Calculated properties

Q: What does DFT-r2SCAN give for a substitutional rhodium impurity at the titanium site (Rh_Ti) in ilmenite nickel titanate in R-3, No. 148 (site fraction 1/8) (remark: not the ground state)?
A: The total spin magnetic moment of the cell is 15 μ_B and the largest on-site spin moment is 1.656 μ_B.

Task: estimate the r2SCAN+rVV10 result for Zn substituting for Ni in Y2CoNiO6 in R-3 (1 in 4).
Answer: total spin magnetic moment of the cell 10 μ_B and largest on-site spin moment 1.502 μ_B

Q: What does DFT (LDA) give for a substitutional chlorine impurity at the selenium site (Cl_Se) (site 1 of 4) in triclinic PSe4Y in P-1, No. 2 (site fraction 1/16)?
A: The total spin magnetic moment of the cell is 1 μ_B and the largest on-site spin moment is 0.333 μ_B.

Q: What does r2SCAN+D3(BJ)-ATM give for a substitutional silver impurity at the cadmium site (Ag_Cd) (site 2 of 2) in rhombohedral AlBiCd2O6 in R3, No. 146 (site fraction 1/8)?
A: The total spin magnetic moment of the cell is 1 μ_B and the largest on-site spin moment is 0.417 μ_B.

Task: estimate the DFT-r2SCAN result for the neutral copper vacancy (V_Cu) in trigonal Co2CuNi in P3m1, No. 156 (36-atom supercell) (remark: doubtful).
Answer: total spin magnetic moment of the cell 38.28 μ_B

Q: What does OFR2 give for a substitutional gallium impurity at the gold site (Ga_Au) in tetragonal AuCrPt6 in P4/mmm, No. 123 (site fraction 1/4) (remark: doubtful)?
A: The total spin magnetic moment of the cell is 9.759 μ_B.

Task: estimate the DFT-r2SCAN result for P substituting for Se in Ag3TeSe3Br in R3m (1 in 12).
Answer: total spin magnetic moment of the cell 1 μ_B and largest on-site spin moment 0.312 μ_B

Q: What does TM give for a substitutional manganese impurity at the aluminum site (Mn_Al) (site 2 of 3) in monoclinic Al3Ga4N7 in Cm, No. 8 (16.7% Mn doping)?
A: The total spin magnetic moment of the cell is 0.000 μ_B and the largest on-site spin moment is 0.020 μ_B.